Computed values

the gas-phase ion-pair formation e⁻ + GaH3(py) → GaH3⁻ + pyridine⁺ + e⁻, py: pyridine / CCSD(T)//ωB97X-D3(BJ) (remark: not checked against measurements) / thermochemical threshold at 0 K 9.88 eV
the reaction Ni(CH2CHCH2)(CH2CHCH)* → Ni(CH2CHCH2)* + CH2CHCH* on Ni/Si-terminated NiSi(111) / harmonic transition-state theory on optB88-vdW//rev-vdW-DF2 (remark: the same calculation in rev-vdW-DF2 missed its lab check on barriers) / lg(k_fwd/s⁻¹) at 200 °C 12.0 / lg(k_fwd/s⁻¹) at 300 °C 12.1 / lg(k_fwd/s⁻¹) at 400 °C 12.2 / log10 of the site-normalized backward rate constant in s⁻¹ at unit coverages, 300 °C 8.0
monoclinic HfO2 (P21/c), interstitial F next to interstitial H, charge -1, spin 1/2, about C1 symmetry, nucleus: Hf with 7 O at 2.08 to 2.27 Å and 1 H at 2.42 Å, with the most spin / DD-PBE0 on HSE06 geometries (remark: this charge is never the stable one) / atomic spin population (Voronoi partitioning) 0.322 electrons
underdense amorphous InGaZnO4 of density 4.75 g/cm³, Ga atom (neighbours O at 1.82, 1.83, 1.84 and 1.88 Å; nearest metal Ga at 2.88 Å), quenched sample no. 1, free of defects / LAK ΔSCF on r2SCAN geometries (remark: not checked against measurements; a learned potential made the glass) / EB(Ga 2p) − ⟨EB(Ga 2p, defect-free film)⟩ -0.31 eV
fluorine at the Σ5 (310)[001] symmetric tilt grain boundary in bcc molybdenum, area per solute atom of 0.78 nm² / r²SCAN (remark: this method missed its lab check) / ΔE_seg for the most stable segregation site, bulk Mo substitutional reference (negative = attractive) -2.37 eV
the gas-phase dissociative electron attachment e⁻ + n-C3F7OCF=CF2 → n-C3F7 + CF2CFO⁻, parent molecule: perfluoro(propyl vinyl ether) / ωB97M-V//ωB97X-D3(BJ) (remark: not checked against measurements) / thermochemical threshold at 0 K 0.14 eV
C54 Si2Ti (Fddd, No. 70), substitutional palladium on the titanium site / PBEsol (remark: not checked against measurements) / change in defect formation energy at -1.5% volumetric strain under hydrostatic deformation -14 meV / change in defect formation energy at +1.5% volumetric strain under hydrostatic deformation 11 meV / change in defect formation energy at -2% biaxial strain in the (001) plane -98 meV / change in defect formation energy at +2% biaxial strain in the (001) plane 0 meV / formation energy change ΔE_form (uniaxial stress ∥ [100], -1% strain) -35 meV / formation energy change ΔE_form (uniaxial stress ∥ [100], +1% strain) 25 meV
metathesis reaction ZrF4 + BH3 → ZrHF3 + BH2F in the gas phase / collision-limit rate theory on ωB97M-V//ωB97X-D3(BJ) (remark: not checked against measurements; no saddle was found, and the real rate may be far lower) / upper-bound log₁₀[k∞(100 °C)/(cm³ molec⁻¹ s⁻¹)] -17.6 / upper-bound log₁₀[k∞(200 °C)/(cm³ molec⁻¹ s⁻¹)] -15.6 / upper-bound log₁₀[k∞(300 °C)/(cm³ molec⁻¹ s⁻¹)] -14.2 / upper-bound log₁₀[k∞(400 °C)/(cm³ molec⁻¹ s⁻¹)] -13.3
alpha-quartz O2Si (P3_221, No. 154), substitutional phosphorus on the silicon site next to the oxygen self-interstitial, charge -1, atom: Si with 5 O at 1.67 to 1.84 Å and 1 P at 2.61 Å, 1.8 Å from the defect / HSE06 ΔSCF on r2SCAN geometries (remark: such values missed their lab check; the frozen core may make Si's shifts 10 to 20% too large) / Si 2p core-level shift relative to the perfect crystal -1.50 eV
gaseous IrMeF3, name: trifluoro(methyl)iridium / binary-encounter-Bethe (BEB) theory on Hartree-Fock orbitals with an ωB97M-V threshold (remark: not checked against measurements; Hartree-Fock's electronic state may differ from DFT's; a ground state's spin is unsure) / peak electron-impact total ionization cross section (TICS) 9.45 Å² / electron energy at the ionization cross section maximum 106 eV
rutile (O2Ti), chromium interstitial, best-case growth conditions for incorporation, μ_Cr = -0.58 eV with the elemental standard state as zero / r2SCAN with HSE06 band edges (remark: a lower state may be missing; not checked against measurements) / energy of formation for net charge +5 with the electron chemical potential at the VBM -10.19 eV / energy of formation for net charge +4 with the electron chemical potential at the VBM -9.33 eV / energy of formation for net charge +3 with the electron chemical potential at the VBM -8.05 eV / energy of formation for net charge +2 with the electron chemical potential at the VBM -5.23 eV / midgap formation energy -2.98 eV
layered hexagonal (held flat) AlN with Ca on 25% of the cation sites and Ta on 12.5% of the cation sites, stress-free, one quasi-random Al30Ca12Ta6N48 cell / r2SCAN+rVV10 / effective coordination number of aluminum 4.3 / average length of bonds to Al 1.977 Å / effective coordination number of tantalum 4.5 / average length of bonds to Ta 2.015 Å / effective coordination number of calcium 4.8 / average length of bonds to Ca 2.265 Å
gaseous AlMe2(OEt), name: ethoxodimethylaluminium / binary-encounter-Bethe (BEB) theory on Hartree-Fock orbitals with an ωB97M-V threshold (remark: not checked against measurements) / peak electron-impact total ionization cross section (TICS) 15.6 Å² / electron energy at the ionization cross section maximum 75 eV
gas-phase reaction Hf(CH2tBu)(NMe2)3 → Hf(NMe2)3 + CH2tBu / a collision-limit estimate on ωB97M(2)//PBE0-D3(BJ) (remark: not checked against measurements) / upper-limit estimate of log10(k∞ / s⁻¹) at T = 200 °C -15.6 / upper-limit estimate of log10(k∞ / s⁻¹) at T = 300 °C -9.3 / upper-limit estimate of log10(k∞ / s⁻¹) at T = 400 °C -4.9
neutral Al atom interacting with a neutral Fe atom in vacuum, lowest electronic state obtained, classical binary collision, repulsive part of the potential only, energy in the centre-of-mass frame / scalar-relativistic r2SCAN (remark: not checked against measurements) / σm at 100 eV 2.87 Å² / σm at 300 eV 1.70 Å² / σm at 1000 eV 0.799 Å² / σm at 3000 eV 0.364 Å²
fcc Rh Σ11 (113)[1-10] symmetric tilt grain boundary containing Co solute, area per solute atom of 0.84 nm² / r²SCAN (remark: only its sign was checked against measurements) / Rice-Wang strengthening energy per solute atom (positive = strengthening, negative = embrittling), solute in its most stable site on either fracture surface -0.14 eV / change in work of separation per area, solute in the most favourable surface site on either side of the fracture -0.03 J/m²
a-InGaZnO (In:Ga:Zn = 1:1:4), O atom (bonded to 1 In, 1 Ga and 2 Zn; to 1 Ga and 2 Zn without the defect; 3.86 Å from the defect) at interstitial H (charge +1; as a hydroxyl; nearest metals Zn at 2.3 Å, Zn at 2.4 Å, Zn at 2.4 Å, In at 2.5 Å and Zn at 2.6 Å) / r²SCAN (remark: not checked against measurements; a learned potential made the glass; includes a lasting rearrangement of the glass; without the cell's charged background, about 0.2 eV higher per unit of positive charge; with the core hole its sign may differ) / initial-state O 1s core-level binding energy shift relative to the O average in the defect-free film 0.18 eV / defect-induced initial-state shift in the O 1s binding energy of the same atom 0.38 eV
(2×1)-reconstructed Si(100) carrying one H on every dimer atom and 0.8 adsorbed HCl/nm², 1.18 nm² slab cell / rev-vdW-DF2//r2SCAN+rVV10 (remark: a rebuilt layer, which a real surface needn't reach; r2SCAN+rVV10 missed its lab check on level shifts) / vacuum level offset between the modified and unmodified surfaces (modified minus unmodified), referenced to the bulk-like region of the slab 0.20 eV
diamond-cubic Ge (Fd-3m), Si on Ge's site next to interstitial H, at the measured lattice, charge +1, C3v symmetry, local vibrational mode: the highest of 4, an asymmetric Si-H-Ge stretch / HSE06 (remark: rough, as the stretch pulls hard on its neighbours) / vibrational wavenumber in the harmonic approximation using a cell with 64 sites and a single k point 1989 cm⁻¹
gas-phase dissociative electron attachment e⁻ + c-C2H4O → C2H3O⁻ (SMILES [CH]1CO1) + H, parent molecule: ethylene oxide / r2SCAN-D4//ωB97X-D3(BJ) (remark: not checked against measurements) / thermochemical threshold at 0 K 3.91 eV
the gas-phase ion-pair formation e⁻ + ZrCl(NH2)2 → Zr(NH2)2⁺ + Cl⁻ + e⁻ / ωB97M-V//ωB97X-D3(BJ) (remark: not checked against measurements) / thermochemical threshold at 0 K 7.87 eV
HCl/AlN(10-10) (4.3 molecules nm⁻² adsorbed on the clean surface), 0.93 nm² slab cell / r2SCAN+rVV10 / mean net atomic charge (Bader) of added Cl with 1 Al neighbours -0.83 e / average Cl–Al distance for added Cl with 1 bonded Al neighbours 2.141 Å
Si22C22O33H66 model of organosilicate glass (SiCOH) with a methyl-to-silicon ratio of 1, one CO2 molecule, energetically preferred site in one glass model, centered 2.37 Å from the nearest atom of the unperturbed network, closest approach O–H at 2.54 Å / r2SCAN on r2SCAN+rVV10 geometries (remark: not checked against measurements; the glass is a bond-switching model) / insertion energy (from the gas phase, negative when bound) -0.06 eV
gas-phase reaction Al(dmap)(CH3)2 → Al(CH3N(CH2)CH2CH(CH3)O)(CH3) + CH4, dmap: 1-dimethylamino-2-propoxide / ωB97M-V//PBE0-D3(BJ) (remark: not checked against measurements) / ΔH_rxn at 298 K 102.2 kJ mol⁻¹